Crystal	Symmetry	System	Theory	Result
SiTe₄Zn₂	I4̄2m, #121	-	Boltzmann equation in r²SCAN	max-to-min anisotropy ratio of the phonon thermal conductivity at 300 K from r²SCAN BTE calculations 1.48; 300 K lattice thermal conductivity (LTC) in the lowest-κ direction from r2SCAN Boltzmann transport calculations 4.71 W/m-K; mean phonon Γ/ω (r2SCAN, 300 K) 1.0 %; mean κ_lat at T = 300 K obtained by solving the phonon Boltzmann equation with r2SCAN force constants 5.45 W/m-K
Cd₂Sn₃O₈ (cadmium tin oxide)	C2/m, #12	-	r2SCAN meta-GGA	ΔEf -1.66 eV per atom
Hf-In-Al compound Hf₄In₅Al	P4/m, #83	(130) slab	r2SCAN meta-GGA	vacuum work function 4.07 eV
MgCd₂S₃ (magnesium cadmium sulfide)	Cmc2₁, #36	(110) slab	r²SCAN+rVV10	surface energy γ 0.60 J m-2
Ta₂Mo₂O₁₁ (tantalum molybdenum oxide)	R3̄m, #166	-	r²SCAN+D4	modulus of rigidity (G) 27 GPa; elastic modulus 70 GPa
N₃Sc₄Si	P6₃/mmc, #194	-	G₀W₀@r²SCAN	excited-electron lifetime at 2 eV from one-shot GW 6.3 fs; G0W0 electron inelastic scattering length at 2 eV 1.9 nm; G0W0 electron inelastic scattering length at 5 eV 0.4 nm; G0W0 quasiparticle lifetime of holes 2 eV below the Fermi level 15.5 fs; G0W0 hole inelastic mean free path at 2 eV 3.5 nm
Ca₂YNbO₆ (calcium yttrium niobium oxide)	P2₁/c, #14	-	r²SCANh	theoretical bandgap energy 4.86 eV
Ba₂SrUO₆ (barium strontium uranium oxide)	P2₁/c, #14	-	perturbation theory (r²SCAN)	electronic relative permittivity εel provided to AMSET 3.9
MgTe (magnesium telluride)	F4̄3m, #216	-	Boltzmann equation in r²SCAN+rVV10	fractional contribution of intermode tunnelling to κph at T = 300 K from the phonon Boltzmann equation in r2SCAN 0.73 %; max-to-min anisotropy ratio of the phonon thermal conductivity at 300 K from r²SCAN BTE calculations 1.00; 300 K lattice thermal conductivity (LTC) in the lowest-κ direction from r2SCAN Boltzmann transport calculations 15.24 W/m-K; average relative linewidth ⟨Γ/ω⟩ at 300 K from the r2SCAN phonon Boltzmann equation 0.83 %; mean κ_lat at T = 300 K obtained by solving the phonon Boltzmann equation with r2SCAN force constants 15.24 W/m-K
Rb₂RuO₄ (rubidium ruthenate(VI))	Pnma, #62	-	r2SCAN meta-GGA	ΔEf -1.48 eV per atom
BaO₈Te₃	P4₂/m, #84	-	r²SCAN+rVV10	crystallographic density Dx 6.51 g/cc; ΔE vs. competing phases 5 meV atom⁻¹; energy of cohesion 4.29 eV per atom
Sc₃Bi₂Te (scandium bismuth telluride)	P6₃/mmc, #194	-	r²SCAN+rVV10	bulk modulus B 67 GPa